Computed values

[r2SCAN+rVV10] Ac2MgHfTe6 (11-2) (P21/c, #14): surface formation energy = 0.58 J m⁻²
[r2SCAN+U] K2CoCr4O14·2H2O (001) (P-1, #2): ΔE_H* (anion site) = -0.85 eV
[RPBE] M'-YTaO4 (010) (P2/c, #13): Ead of H using RPBE = 1.70 eV
[HSEsol] Mg8InTe6Se3 (P1): ΔHf = -1.02 eV atom⁻¹
[r2SCAN] FeCoSi2 (100) (P21, #4): surface formation energy = 2.22 J m⁻²
[r2SCAN+rVV10] CdInSbTe (Pmn21): magnetic moment = 0.00 Bohr magnetons per atom
[r2SCAN] HfTaCo5Ni (Immm): highest magnetic moment on any atom = 1.03 Bohr magnetons, magnetic polarization J = 0.43 T, abs((N_↑ − N_↓)/(N_↑ + N_↓)) at EF = 90 %, energy change from FM to the most stable non-FM ordering = 33 meV per magnetic atom
[r2SCAN+U] Mg4W3O14 (C2/c): elastic shear modulus = 60 GPa, Young's modulus of elasticity = 157 GPa
[r2SCAN] AlP (001) (P2/m, #10): surface formation energy = 0.38 J m⁻²
[LDA] Li5Au4 (P-3m1): magnetic moment = 0.00 Bohr magnetons per atom
[r2SCAN] Cu4FeIn3Te8 (P-4, #81): ΔHf = -0.29 eV atom⁻¹
[r2SCAN] Ba5Au6 (101) (Cmmm, #65): electron work function = 2.43 eV